First-principles data

* rutile SnO2 (P42/mnm), Fe on Sn's site, charge -1, spin 5/2, about D2h symmetry, nucleus: Sn with 6 O at 2.06 to 2.07 Å, 5.86 Å from the atom with the most spin, mean of 4 alike: HSE06 (remark: the isotropic part lacks core polarization) Fermi contact term of the ¹¹⁹Sn hyperfine interaction 0.70 MHz, axial hyperfine parameter b(¹¹⁹Sn) in A∥ = a + 2b -0.14 MHz
* alpha-quartz silica, defect pair of a C-for-O substitution and a Sn-for-Si substitution (C_O–Sn_Si), charge +1, spin 1/2, about C1 symmetry, nucleus: Sn with 2 O at 1.97 to 2.30 Å, part of the defect, 3.03 Å from the atom with the most spin: HSE06 (remark: this charge is never the stable one; the isotropic part lacks core polarization) Fermi contact term of the ¹¹⁹Sn hyperfine interaction -81.9 MHz, axial hyperfine parameter b(¹¹⁹Sn) in A∥ = a + 2b -37.8 MHz